the gas-phase ion-pair formation e⁻ + Al(CF3)Cl → Al(CF3)⁺ + Cl⁻ + e⁻ / ωB97M-V//ωB97X-D3(BJ) (remark: not checked against measurements) / thermochemical threshold E$_{th}$(0 K): 8.31 eV
clean ruthenium (0001) surface, RuO4 adsorbed on a full inhibitor layer of benzotriazole (bound by benzotriazole → C6H5N3*; 1.9 per nm²), A = 1.57 nm², P = 10 Pa / transition-state theory on r²SCAN+rVV10 (remark: not checked against measurements; with estimated vibrations) / log10(θ) at adsorption-desorption equilibrium for the intact molecule, 250 °C, reactions ignored: 0.0